{"compound": "sapphire (Al2O3)", "system": "substitutional arsenic on the oxygen site, at the chemical-potential limit giving the lowest formation energy, Δμ(As) = 0 eV, Δμ(O) = -4.68 eV (elemental references)", "method": "r²SCAN with HSE06 band edges", "remark": "an unsure finite-size correction; not checked against measurements", "defect formation energy of the +5 charge state for E_F at the valence band edge [eV]": -8.20, "defect formation energy of the +4 charge state for E_F at the valence band edge [eV]": -5.00, "defect formation energy of the +3 charge state for E_F at the valence band edge [eV]": -2.80}
{"compound": "t-ZrO2", "system": "substitutional cerium on the zirconium site, at the chemical-potential limit giving the lowest formation energy, Δμ(Ce) = -4.6 eV, Δμ(Zr) = -4.59 eV (elemental references)", "method": "r²SCAN with HSE06 band edges", "remark": "not checked against measurements", "defect formation energy of the +2 charge state for E_F at the valence band edge [eV]": -1.78, "defect formation energy of the 0 charge state for E_F at the valence band edge [eV]": 0.51, "defect formation energy of the -1 charge state for E_F at the valence band edge [eV]": 4.50, "E_form (E_F at midgap) [eV]": 0.51}
{"compound": "4H-SiC", "space_group": "No. 186", "system": "substitutional zinc on the silicon site, at the 2b Wyckoff position, CN = 4 (C), d_avg = 1.89 Å, growth conditions most favourable for incorporation, Δμ(Zn) = 0 eV, Δμ(Si) = -0.59 eV, zero = pure element", "method": "r²SCAN with HSE06 band edges", "remark": "not checked against measurements", "defect formation energy of the -1 charge state for E_F at the valence band edge [eV]": 5.00, "defect formation energy of the -2 charge state for E_F at the valence band edge [eV]": 6.47, "E_form (E_F at midgap) [eV]": 3.33}
{"compound": "zinc-blende InAs", "space_group": "No. 216", "system": "substitutional bismuth on the arsenic site, at the chemical-potential limit giving the lowest formation energy, Δμ(Bi) = 0 eV, Δμ(As) = -0.64 eV (elemental references)", "method": "r²SCAN+rVV10 with HSE06 band edges", "remark": "the defect may not keep this charge in a larger cell; not checked against measurements", "defect formation energy of the +2 charge state for E_F at the valence band edge [eV]": 0.58, "defect formation energy of the +1 charge state for E_F at the valence band edge [eV]": 0.39}
{"compound": "sinoite (Si2ON2)", "system": "iron interstitial, under the most favourable growth conditions for the dopant, Δμ_Fe = 0 eV relative to the elemental phase", "method": "r²SCAN with HSE06 band edges", "remark": "a lower state may be missing; not checked against measurements", "defect formation energy of the +1 charge state for E_F at the valence band edge [eV]": 0.14, "defect formation energy of the 0 charge state for E_F at the valence band edge [eV]": 4.81, "defect formation energy of the -1 charge state for E_F at the valence band edge [eV]": 9.29, "defect formation energy of the -2 charge state for E_F at the valence band edge [eV]": 14.77, "E_form (E_F at midgap) [eV]": 3.45}
{"compound": "B4 ZnO", "system": "substitutional palladium on the zinc site, at the chemical-potential limit giving the lowest formation energy, Δμ(Pd) = -0.08 eV, Δμ(Zn) = -2.18 eV (elemental references)", "method": "r²SCAN with HSE06 band edges", "remark": "the defect may not keep this charge in a larger cell; not checked against measurements", "defect formation energy of the -2 charge state for E_F at the valence band edge [eV]": 7.87}
{"compound": "As2Se3", "space_group": "No. 12", "system": "substitutional zinc on the arsenic site, Wyckoff position 4i, 6-fold coordinated by Se at 2.68 Å on average, chemical potentials chosen to minimize the formation energy, μ_Zn = -1.66 eV and μ_As = -0.31 eV referenced to the elements", "method": "r²SCAN+rVV10 with HSE06 band edges", "remark": "not checked against measurements", "defect formation energy of the +1 charge state for E_F at the valence band edge [eV]": 1.39, "defect formation energy of the -1 charge state for E_F at the valence band edge [eV]": 0.92, "E_form (E_F at midgap) [eV]": 0.39}
{"compound": "hafnon (HfSiO4)", "system": "boron interstitial, under the most favourable growth conditions for the dopant, Δμ_B = -0.15 eV relative to the elemental phase", "method": "r²SCAN with HSE06 band edges", "remark": "a lower state may be missing; an unsure finite-size correction; not checked against measurements", "defect formation energy of the +3 charge state for E_F at the valence band edge [eV]": -7.91, "E_form (E_F at midgap) [eV]": 2.96}
{"compound": "ZB GaAs", "system": "aluminum interstitial, under the most favourable growth conditions for the dopant, Δμ_Al = -0.34 eV relative to the elemental phase", "method": "r²SCAN with HSE06 band edges", "remark": "a lower state may be missing; an unsure finite-size correction; not checked against measurements", "defect formation energy of the +3 charge state for E_F at the valence band edge [eV]": 1.72}
{"compound": "tetragonal PbTiO3", "space_group": "P4mm", "system": "interstitial Zn, in the growth that favours it most, with chemical potentials relative to the elements of -0.61 eV for Zn", "method": "r²SCAN with HSE06 band edges", "remark": "a lower state may be missing; not checked against measurements", "defect formation energy of the +2 charge state for E_F at the valence band edge [eV]": -1.37, "defect formation energy of the +1 charge state for E_F at the valence band edge [eV]": 1.49, "E_form (E_F at midgap) [eV]": 1.68}
{"compound": "diamond cubic Si", "space_group": "No. 227", "system": "iron substitutional, at the chemical-potential limit giving the lowest formation energy, Δμ(Fe) = -0.84 eV, Δμ(Si) = 0 eV (elemental references)", "method": "r²SCAN with HSE06 band edges", "remark": "not checked against measurements", "defect formation energy of the 0 charge state for E_F at the valence band edge [eV]": 3.43, "defect formation energy of the -1 charge state for E_F at the valence band edge [eV]": 4.22, "defect formation energy of the -2 charge state for E_F at the valence band edge [eV]": 5.55, "E_form (E_F at midgap) [eV]": 3.43}
{"compound": "ZnInGaO4", "space_group": "R3m", "system": "Re on Zn's site, in the growth that favours it most, with chemical potentials relative to the elements of 0 eV for Re and -0.82 eV for Zn", "method": "r²SCAN with HSE06 band edges", "remark": "an unsure finite-size correction; not checked against measurements", "defect formation energy of the +5 charge state for E_F at the valence band edge [eV]": -6.50, "defect formation energy of the +4 charge state for E_F at the valence band edge [eV]": -6.33, "defect formation energy of the +3 charge state for E_F at the valence band edge [eV]": -5.42, "E_form (E_F at midgap) [eV]": -0.88}
{"compound": "rutile SnO2", "space_group": "No. 136", "system": "boron interstitial, under the most favourable growth conditions for the dopant, Δμ_B = -2.24 eV relative to the elemental phase", "method": "r²SCAN with HSE06 band edges + a hydrogenic model with r²SCAN's band mass", "remark": "a lower state may be missing; not checked against measurements", "defect formation energy of the +2 charge state for E_F at the valence band edge [eV]": -3.37, "defect formation energy of the +1 charge state for E_F at the valence band edge [eV]": -0.61, "defect formation energy of the 0 charge state for E_F at the valence band edge [eV]": 2.21}
{"compound": "HfO2", "space_group": "P42/nmc", "system": "interstitial F, in the growth that favours it most, with chemical potentials relative to the elements of -2.83 eV for F", "method": "r²SCAN with HSE06 band edges", "remark": "a lower state may be missing; not checked against measurements", "defect formation energy of the +3 charge state for E_F at the valence band edge [eV]": -2.53, "defect formation energy of the +1 charge state for E_F at the valence band edge [eV]": 0.28, "defect formation energy of the -1 charge state for E_F at the valence band edge [eV]": 4.14}
{"compound": "2H-WSe2", "system": "substitutional cerium on the tungsten site, at chemical potentials of 0 eV (Ce) and 0 eV (W) with respect to the elemental reference phases", "method": "r²SCAN+rVV10 with HSE06 band edges", "remark": "not checked against measurements", "defect formation energy of the 0 charge state for E_F at the valence band edge [eV]": 0.01, "defect formation energy of the -1 charge state for E_F at the valence band edge [eV]": 0.30, "defect formation energy of the -2 charge state for E_F at the valence band edge [eV]": 1.07, "E_form (E_F at midgap) [eV]": -0.45}
{"compound": "alpha-Si3N4", "system": "substitutional iridium on the silicon site, at the 6c position, 4 × N at ⟨d⟩ = 1.74 Å, Δμ = 0 for every species exchanged, relative to its elemental phase", "method": "hybrid DFT (HSE06)", "remark": "a hybrid suits this metal reservoir poorly; not checked against measurements", "defect formation energy of the -3 charge state for E_F at the valence band edge [eV]": 19.14, "defect formation energy of the -4 charge state for E_F at the valence band edge [eV]": 24.13}
{"compound": "zinc-blende GaP", "space_group": "No. 216", "system": "substitutional oxygen on the phosphorus site, at the chemical-potential limit giving the lowest formation energy, Δμ(O) = -3.37 eV, Δμ(P) = -0.88 eV (elemental references)", "method": "r²SCAN with HSE06 band edges", "remark": "not checked against measurements", "defect formation energy of the +1 charge state for E_F at the valence band edge [eV]": 1.11, "defect formation energy of the 0 charge state for E_F at the valence band edge [eV]": 2.40, "defect formation energy of the -1 charge state for E_F at the valence band edge [eV]": 4.01, "E_form (E_F at midgap) [eV]": 2.24}
{"compound": "2H-WS2", "space_group": "No. 194", "system": "substitutional hafnium on the tungsten site, at the chemical-potential limit giving the lowest formation energy, Δμ(Hf) = -2.67 eV, Δμ(W) = 0 eV (elemental references)", "method": "r²SCAN+rVV10 with HSE06 band edges", "remark": "the defect may not keep this charge in a larger cell; not checked against measurements", "defect formation energy of the +1 charge state for E_F at the valence band edge [eV]": 2.38}
{"compound": "2H-MoS2", "system": "substitutional tin on the molybdenum site, at the chemical-potential limit giving the lowest formation energy, Δμ(Sn) = -0.52 eV, Δμ(Mo) = -1.93 eV (elemental references)", "method": "r²SCAN+rVV10 with HSE06 band edges", "remark": "not checked against measurements", "defect formation energy of the +1 charge state for E_F at the valence band edge [eV]": 3.85, "defect formation energy of the 0 charge state for E_F at the valence band edge [eV]": 3.84, "defect formation energy of the -1 charge state for E_F at the valence band edge [eV]": 4.25, "defect formation energy of the -2 charge state for E_F at the valence band edge [eV]": 5.21, "E_form (E_F at midgap) [eV]": 3.51}
{"compound": "tetragonal BaTiO3", "space_group": "P4mm", "system": "Hf on Ba's site, in the growth that favours it most, with chemical potentials relative to the elements of -2.57 eV for Hf and -2.29 eV for Ba", "method": "r²SCAN with HSE06 band edges + a hydrogenic model with r²SCAN's band mass", "remark": "the perfect host is probably unstable at 0 K; not checked against measurements", "defect formation energy of the +1 charge state for E_F at the valence band edge [eV]": -1.30, "defect formation energy of the 0 charge state for E_F at the valence band edge [eV]": 2.00}
{"compound": "FeSi-type RuSi", "system": "chlorine interstitial, under the most favourable growth conditions for the dopant, Δμ_Cl = -1.47 eV relative to the elemental phase", "method": "r²SCAN with HSE06 band edges", "remark": "an unsure finite-size correction; a lower state may be missing; not checked against measurements", "defect formation energy of the +1 charge state for E_F at the valence band edge [eV]": 8.33, "E_form (E_F at midgap) [eV]": 8.70}
{"compound": "2H-MoSe2", "space_group": "No. 194", "system": "sodium interstitial, under the most favourable growth conditions for the dopant, Δμ_Na = -1.39 eV relative to the elemental phase", "method": "r²SCAN+rVV10 with HSE06 band edges + a hydrogenic model with r²SCAN's band mass", "remark": "a lower state may be missing; not checked against measurements", "defect formation energy of the 0 charge state for E_F at the valence band edge [eV]": 1.74}
{"compound": "h-BN", "space_group": "P63/mmc", "system": "interstitial Al, in the growth that favours it most, with chemical potentials relative to the elements of -0.54 eV for Al", "method": "r²SCAN+rVV10 with HSE06 band edges", "remark": "a lower state may be missing; not checked against measurements", "defect formation energy of the +1 charge state for E_F at the valence band edge [eV]": 2.87, "defect formation energy of the 0 charge state for E_F at the valence band edge [eV]": 6.87, "defect formation energy of the -1 charge state for E_F at the valence band edge [eV]": 11.44, "E_form (E_F at midgap) [eV]": 5.63}
{"compound": "rutile TiO2", "space_group": "No. 136", "system": "substitutional sulfur on the oxygen site, at the chemical-potential limit giving the lowest formation energy, Δμ(S) = -0.67 eV, Δμ(O) = -3.42 eV (elemental references)", "method": "r²SCAN with HSE06 band edges", "remark": "not checked against measurements", "defect formation energy of the +5 charge state for E_F at the valence band edge [eV]": -8.49, "defect formation energy of the +4 charge state for E_F at the valence band edge [eV]": -6.80, "defect formation energy of the +2 charge state for E_F at the valence band edge [eV]": -1.57, "defect formation energy of the +1 charge state for E_F at the valence band edge [eV]": 0.29, "defect formation energy of the 0 charge state for E_F at the valence band edge [eV]": 1.79}
{"compound": "orthorhombic MoO3", "system": "potassium interstitial, under the most favourable growth conditions for the dopant, Δμ_K = -3.43 eV relative to the elemental phase", "method": "r²SCAN+rVV10 with HSE06 band edges", "remark": "a lower state may be missing; not converged with the cell's size; not checked against measurements", "defect formation energy of the +1 charge state for E_F at the valence band edge [eV]": 0.50, "E_form (E_F at midgap) [eV]": 2.12}
{"compound": "rhombohedral Sb2Te3", "system": "molybdenum interstitial, under the most favourable growth conditions for the dopant, Δμ_Mo = -0.48 eV relative to the elemental phase", "method": "r²SCAN+rVV10 with HSE06 band edges", "remark": "an unsure finite-size correction; a lower state may be missing; the defect may not keep this charge in a larger cell; not checked against measurements", "defect formation energy of the +4 charge state for E_F at the valence band edge [eV]": 2.48}
{"compound": "HfZrO4", "space_group": "No. 4", "system": "phosphorus interstitial, alloy with ordered site occupancies, growth conditions best suited to forming the defect, μ_P − μ_P(elemental) = 0 eV", "method": "r²SCAN with HSE06 band edges", "remark": "a lower state may be missing; the guest may have taken a host atom's site; not checked against measurements", "defect formation energy of the -3 charge state for E_F at the valence band edge [eV]": 17.52}
{"compound": "cubic BP", "system": "substitutional germanium on the boron site, at the chemical-potential limit giving the lowest formation energy, Δμ(Ge) = -0.05 eV, Δμ(B) = -0.96 eV (elemental references)", "method": "r²SCAN with HSE06 band edges + a hydrogenic model with r²SCAN's band mass", "remark": "not checked against measurements", "defect formation energy of the 0 charge state for E_F at the valence band edge [eV]": 2.73}
{"compound": "GeAsSe", "space_group": "No. 52", "system": "phosphorus interstitial, under the most favourable growth conditions for the dopant, Δμ_P = 0 eV relative to the elemental phase", "method": "r²SCAN+rVV10 with HSE06 band edges", "remark": "a lower state may be missing; the guest may have taken a host atom's site; not checked against measurements", "defect formation energy of the +3 charge state for E_F at the valence band edge [eV]": 0.42, "defect formation energy of the +2 charge state for E_F at the valence band edge [eV]": 0.55}
{"compound": "wurtzite BeO", "space_group": "No. 186", "system": "substitutional molybdenum on the beryllium site, atoms exchanged with reservoirs of the pure elements", "method": "hybrid DFT (HSE06)", "remark": "not converged with the cell's size; a hybrid suits this metal reservoir poorly; not checked against measurements", "defect formation energy of the -4 charge state for E_F at the valence band edge [eV]": 41.56}
{"compound": "wurtzite CdSe", "space_group": "No. 186", "system": "substitutional molybdenum on the cadmium site, at the chemical-potential limit giving the lowest formation energy, Δμ(Mo) = 0 eV, Δμ(Cd) = -0.32 eV (elemental references)", "method": "r²SCAN+rVV10 with HSE06 band edges", "remark": "an unsure finite-size correction; not checked against measurements", "defect formation energy of the +4 charge state for E_F at the valence band edge [eV]": 1.20, "defect formation energy of the +3 charge state for E_F at the valence band edge [eV]": 0.66}
{"compound": "ScAl7N8", "space_group": "No. 8", "system": "substitutional gallium on the scandium site, alloy with ordered site occupancies, growth conditions best suited to forming the defect, μ_Ga − μ_Ga(elemental) = 0 eV, μ_Sc − μ_Sc(elemental) = -3.06 eV", "method": "r²SCAN with HSE06 band edges", "remark": "the host itself is unstable; the chemical potentials are unsure; not checked against measurements", "defect formation energy of the 0 charge state for E_F at the valence band edge [eV]": -1.36, "E_form (E_F at midgap) [eV]": -1.36}